tetragonal YbLiO2(101) surface (I41/amd), Li2O2 termination above Yb2O, from the bulk band edges by DFT-r2SCAN -> electron affinity χ 4.35 eV